F⁻ + C$_2$H$_2$⁺ ion-pair channel of gas-phase CHF=CH under electron impact, parent molecule: 2-fluorovinyl radical by B2GP-PLYP-D3(BJ)//ωB97X-D3(BJ) (remark: not checked against measurements) => 0 K thermochemical threshold energy 9.75 eV